{"formula": "Cs3As2", "sg": "C2/c", "xc": "r2SCAN+rVV10", "shortest As–As bond length [Å]": 2.38, "closest Cs–As contact distance [Å]": 3.57}